First-principles data

- elementary step SiFCH3* + * → SiCH3* + F* on Ru(0001): harmonic transition-state theory on rev-vdW-DF2 (remark: this method missed its lab check on barriers) log10 of the forward rate constant in s⁻¹ at 200 °C 4.2, log10 of the forward rate constant in s⁻¹ at 300 °C 5.7, log10 of the forward rate constant in s⁻¹ at 400 °C 6.7, log10 of the reverse rate coefficient in s⁻¹ per surface site at 300 °C, for unit coverages of the reacting species 9.6
- the reaction CH3CH(CH3)OH* → CH3CH(CH3)O* + H* on Mo(110): harmonic transition-state theory on RPBE//rev-vdW-DF2 log10 of the forward rate constant in s⁻¹ at 200 °C 10.8, log10 of the forward rate constant in s⁻¹ at 300 °C 11.2, log10 of the forward rate constant in s⁻¹ at 400 °C 11.5, log10 of the reverse rate coefficient in s⁻¹ per surface site at 300 °C, for unit coverages of the reacting species -1.2, log10 of the probability of reaction per surface impingement from the gas at 300 °C -5.0